optB86b-vdW predicts that parallel bilayer WSi2N4, AbBcBbA BcCaCcB → AbBcBbA CaAbAaC sliding (under a vertical pressure of 1 GPa, sites lettered from the bottom, anions in capitals) (remark: not checked against measurements; this method probably binds layers somewhat too strongly) has a sliding barrier of 15.49 meV per unit cell and a sliding barrier per area of 2.115 meV/Å². r²SCAN+rVV10 predicts that a bilayer of α-In2Se3-type Al2Se3 (fourfold side down) on α-In2Se3-type Al2Se3 (fourfold side up) sliding from AcBbA BaAcB to AcBbA CbBaC stacking (sites lettered from the bottom, anions in capitals) (remark: not checked against measurements; a change to the β form may be easier than sliding) has a sliding barrier (out of AcBbA CbBaC stacking) of 13.35 meV per unit cell, a sliding barrier per area (out of AcBbA CbBaC stacking) of 1.097 meV/Å² and a sliding barrier (out of AcBbA BaAcB stacking) of 12.66 meV per unit cell. r²SCAN+rVV10 predicts that a bilayer of ZrSSe (S-Zr-Se from the bottom) sliding from AbC AbC to AbC BcA stacking (sites lettered from the bottom, anions in capitals) (remark: not checked against measurements) has a sliding barrier (out of AbC BcA stacking) of 4.08 meV per unit cell and a peak interlayer shear stress (out of AbC AbC stacking) of 432 MPa. rev-vdW-DF2 predicts that a bilayer of WSSe (S-W-Se from the bottom) on WSSe (Se-W-S from the bottom) sliding from AbA BcB to AbA CaC stacking (under a vertical pressure of 2 GPa, sites lettered from the bottom, anions in capitals) (remark: not checked against measurements; sensitive to the choice of valence shells) has a sliding barrier of 29.02 meV per unit cell, a sliding barrier per area of 3.205 meV/Å² and a peak interlayer shear stress of 864 MPa. optB86b-vdW gives parallel bilayer WS2 on the sliding pathway with initial state AbA BcB and final state AbA CaC (under a vertical pressure of 2 GPa, sites lettered from the bottom, anions in capitals) (remark: not checked against measurements; this method probably binds layers somewhat too strongly) a sliding barrier of 26.12 meV per unit cell and a sliding barrier per area of 3.005 meV/Å².